When the TiSi2(131) surface step CH3NH(ad) → CH2NH(ad) + H(ad) (Strukturbericht C54, Si/Ti-terminated, cell edges a < b < c) is calculated with RPBE//rev-vdW-DF2 (remark: the barrier may be too low, as DFT didn't follow the whole path), the activation barrier relative to the adsorbed reactant is 1.22 eV.
We ran optB88-vdW//rev-vdW-DF2 on the dissociation of adsorbed SiCl4 into adsorbed SiCl3 and Cl on Mo(110) (remark: the same calculation in rev-vdW-DF2 missed its lab check; the saddle is mainly another motion than the bond's breaking; further bonds break past the saddle) and found that its activation barrier relative to the adsorbed reactant is 0.07 eV and its apparent activation barrier, referenced to the gas-phase reactant is -0.63 eV.
When the reaction Ru(cymene)(chd)* → Ru(cyclo[C(CH(CH3)2)CHCHC(CH2)CHCH])(chd)* + H* on Ru(0001) precovered with 5.7 NH per nm² (1.59 nm² cell, chd: 1,3-cyclohexadiene, cymene: p-cymene) is calculated with optB88-vdW//rev-vdW-DF2 (remark: the same calculation in rev-vdW-DF2 missed its lab check on clean surfaces' barriers), the activation barrier relative to the adsorbed reactant is 0.94 eV.
We ran optB88-vdW//rev-vdW-DF2 on the dissociation of adsorbed CH3C(CH3)OH into adsorbed CH3C(CH3)O and H on Rh(111) (remark: the same calculation in rev-vdW-DF2 missed its lab check) and found that its activation barrier relative to the adsorbed reactant is 0.74 eV.
We ran rev-vdW-DF2 on the transfer of one hydrogen atom from adsorbed MoO2(NH2) to the Mo/N-terminated β-Mo2N(001) surface to leave adsorbed MoO2(NH) (remark: this method missed its lab check) and found that its activation barrier relative to the adsorbed reactant is 1.32 eV.
We ran optB88-vdW//rev-vdW-DF2 on the reaction Ir(acac)(CO)2* → Ir(CH3C(O)CC(CH3)O)(CO)2* + H* on Ir(111) precovered with 5.6 CO per nm² (1.61 nm² cell, acac: acetylacetonate) (remark: the same calculation in rev-vdW-DF2 missed its lab check on clean surfaces' barriers) and found that its activation barrier relative to the adsorbed reactant is 1.34 eV, its activation energy of the reverse reaction from the separately adsorbed products is 1.62 eV and its apparent activation barrier, referenced to the gas-phase reactant is -0.82 eV.
We ran rev-vdW-DF2 on cleavage of hydrogen from surface-bound SiHBr2, with SiBr2 and H both staying adsorbed, on tetragonal MoSi2(112) terminated by silicon (remark: this method missed its lab check) and found that its activation barrier relative to the adsorbed reactant is 0.56 eV.
When CH2CHCHCCCH2* → CH2CCCHCHCH* + H* on Al/Ir-terminated IrAl(110) is calculated with optB88-vdW//rev-vdW-DF2 (remark: the same calculation in rev-vdW-DF2 missed its lab check), the activation barrier relative to the adsorbed reactant is 0.76 eV and the apparent activation barrier, referenced to the gas-phase reactant is -2.33 eV.
When the decomposition of adsorbed CH3CH2CH to adsorbed CH3CH2C and adsorbed H on the nitrogen-terminated (10-11) face of ε-TaN is calculated with optB88-vdW//rev-vdW-DF2 (remark: the same calculation in rev-vdW-DF2 missed its lab check), the activation barrier relative to the adsorbed reactant is 0.36 eV.